DFT results

DFT-PBEsol run on La₂Co₂B₃C (space group P1) finished: formation energy from the elements = -0.2 eV/atom